optB88-vdW gives Ru3LiSi2 (space group P4/mmm, no. 123) (remark: doubtful: it includes the strain energy of another functional's geometry) a formation energy of -0.25 eV atom⁻¹. r2SCAN+D4 predicts that LiBaSF (space group P4/nmm) has a formation energy of -2.81 eV atom⁻¹. r²SCAN gives Zn6SeSTe4 (space group I222, no. 23) a formation energy of -0.48 eV atom⁻¹. r²SCAN gives TiRhNiAl (space group F-43m, no. 216) a formation energy of -0.81 eV atom⁻¹. LDA predicts that Zn5STe4 (space group Imm2, no. 44) has a formation energy of -0.46 eV atom⁻¹. r2SCAN-L gives Zn2Si2P2SbAs (space group C2, no. 5) a formation energy of -0.20 eV atom⁻¹. PBEsol predicts that Sn4AsBr5 (space group C2/m) has a formation energy of -0.66 eV atom⁻¹. rVV10 predicts that NbPt2Se4Te2 (space group C2/m) has a formation energy of -0.29 eV atom⁻¹. PET-OMat-S (machine-learned potential) gives Cu2GaAlSe4 (space group I-4, no. 82) a formation energy of -0.55 eV atom⁻¹. HSE06 gives ScTiP2 (space group P4/mmm, no. 123) a formation energy of -1.40 eV atom⁻¹. PBEsol gives Sn3ZnSeTe3 (space group Amm2, no. 38) a formation energy of -0.29 eV atom⁻¹. PBEsol predicts that ThIn2F6 (space group P-62m, no. 189) has a formation energy of -2.98 eV atom⁻¹. PBEsol predicts that A15 Mo3Sn (space group Pm-3n, no. 223) has a formation energy of 0.01 eV atom⁻¹. PBEsol predicts that AlSbO4 (space group P3121, no. 152) has a formation energy of -1.89 eV atom⁻¹. MACE-MPA-0 (machine-learned potential) gives K4AuICl2 (space group P2/m, no. 10) a formation energy of -1.49 eV atom⁻¹. r²SCAN predicts that NbSn2 (space group I4/mcm, no. 140) has a formation energy of -0.08 eV atom⁻¹. optB88-vdW predicts that ZnPbF6 (space group R-3, no. 148) has a formation energy of -2.22 eV atom⁻¹. r2SCAN+rVV10 predicts that SnTi2S6 (space group C2/m, no. 12) has a formation energy of -1.22 eV atom⁻¹. PBEsol predicts that Ti2SO2 (space group C2, no. 5) has a formation energy of -2.32 eV atom⁻¹. r²SCAN predicts that GaAl3As2PSb (space group Pm, no. 6) has a formation energy of -0.47 eV atom⁻¹. PET-OMAD-S (machine-learned potential) gives Mg4Pt2GaSi (space group P-6m2, no. 187) a formation energy of -0.64 eV atom⁻¹. LDA predicts that BaCu2Al3 (space group P6/mmm, no. 191) has a formation energy of -0.26 eV atom⁻¹. SevenNet-0 (machine-learned potential) gives MgYScCo2 (space group I-4m2, no. 119) a formation energy of -0.16 eV atom⁻¹. PBEsol gives Mo8Si3Ge (space group P422, no. 89) a formation energy of -0.27 eV atom⁻¹. HSE06 gives TiNbTaN3 (space group Cm, no. 8) (remark: doubtful: it includes the strain energy of another functional's geometry) a formation energy of -1.33 eV atom⁻¹. HSE06 predicts that LaBiScAlO6 (space group R3, no. 146) has a formation energy of -2.88 eV atom⁻¹. HSE06 gives La4P3Se (space group I4/mmm, no. 139) (remark: doubtful: it includes the strain energy of another functional's geometry) a formation energy of -1.96 eV atom⁻¹. HSE06 gives Cu3C (space group P6322, no. 182) a formation energy of 0.68 eV atom⁻¹. MS1 gives ZrSi5C4Ge2 (space group P3m1, no. 156) a formation energy of 0.21 eV atom⁻¹. MACE-MPA-0 (machine-learned potential) predicts that ZrHfTiO (space group Immm, no. 71) has a formation energy of -1.44 eV atom⁻¹. r²SCAN predicts that MoRh (space group P4/mmm, no. 123) has a formation energy of -0.19 eV atom⁻¹. r²SCAN predicts that TiSn3S6Se2 (space group C2/m, no. 12) has a formation energy of -0.68 eV atom⁻¹.